Calculated properties

formula & symmetry & case & functional & remark & result & observed \\
\hline
ScNi2Si2 & I4/mmm & temperature: 300 & DFT-r2SCAN & without scattering by electrons; metallic, and in good metals electrons carry most of the heat; the lattice part leaves out scattering by electrons, so may be too high & lattice thermal conductivity along the most conductive direction at room temperature (BTE, r2SCAN) 15.32 W/mK; isotopically pure average lattice thermal conductivity at room temperature (r2SCAN, BTE) 15.21 W/mK; r2SCAN phonon thermal conductivity in the a direction at room temperature from Boltzmann transport theory 14.03 W/mK; lattice thermal conductivity along the b axis at room temperature (BTE, r2SCAN) 14.03 W/mK; phonon thermal conductivity along the c axis at room temperature from r2SCAN Boltzmann transport calculations 15.32 W/mK & - \\
monoclinic MgBeTe$_{2}$ & P2/m, monoclinic & - & r2SCAN+rVV10 & - & mass per unit volume 4.87 g cm⁻³; decomposition energy (negative if stable) 177 meV/atom; cohesive energy of the solid 3.25 eV/atom & - \\
Ba4Mn2ScSbO10F & I41md & - & DFT-r2SCAN & - & volume per atom 14 Å³ per atom & - \\
NaBaFe3O6 & Ia-3 & - & r2SCAN+U & - & shear modulus 41 GPa; Young modulus 106 GPa & - \\
orthorhombic CoNb$_{4}$SiTe$_{4}$ & Ibam, orthorhombic & - & r2SCAN+rVV10 & - & enthalpy of formation -0.6 eV/atom & - \\
tetragonal V$_{3}$Tc$_{2}$C$_{3}$ & I4/mmm, tetragonal & - & DFT-r2SCAN & - & shear modulus 184 GPa; Young modulus 460 GPa & - \\
Co2TiGa & I4/mmm & - & DFT-r2SCAN & - & largest atom-resolved magnetic moment 1.17 μB; saturation magnetization 0.00 T; abs((N_↑ − N_↓)/(N_↑ + N_↓)) at E$_{F}$ 0.00 %; magnetic energy difference ΔE = E$_{other}$ − E$_{FM}$ (lowest-energy other order) -41 meV per magnetic atom & Co2TiGa (L2_1, Fm-3m): saturation moment per atom 0.205 μB \\
orthorhombic Zr$_{2}$GeO$_{2}$ & Cmcm, orthorhombic & - & DFT-r2SCAN & - & volume per atom 15 Å³ per atom & - \\
hexagonal GaSnSb & P6$_{3}$mc, hexagonal & start: HSE06 & G0W0@HSE06 with spin-orbit coupling & - & G0W0 class margin 0.38 eV; E$_{inv}$ (G0W0, negative for inverted bands) -0.38 eV; lasting inversion energy from one-shot GW -0.38 eV & - \\
triclinic CaMn$_{2}$GeN$_{4}$ & P1, triclinic & - & DFT-r2SCAN & - & volume per atom 11 Å³ per atom & - \\
tetragonal Zn$_{3}$Fe$_{2}$SiS$_{8}$ (100) & P$\bar{4}$, tetragonal & - & DFT-r2SCAN & - & surface formation energy 0.5 J/m² & - \\
BaCaIn4Bi2Sb2 & No. 166 & - & r2SCAN+rVV10 & - & magnetization M 0.0 Bohr magnetons per atom & - \\
hexagonal Hf$_{3}$O$_{4}$ & P$\bar{6}$m2, hexagonal & - & DFT-r2SCAN & - & enthalpy of formation -2.9 eV/atom & - \\
tetragonal LaMnAlO$_{4}$ & P4/nmm, tetragonal & - & r2SCAN+U & - & mass per unit volume 5.63 g cm⁻³ & - \\
Ni2MnGa & I4/mmm & - & DFT-PBEsol & - & magnetization M 1.0 Bohr magnetons per atom & Ni2MnGa (Fm-3m): saturation moment per atom 1.05 μB \\
cubic Li$_{2}$CuAs & F$\bar{4}$3m, cubic & - & DFT-r2SCAN & - & volume per atom 13 Å³ per atom & - \\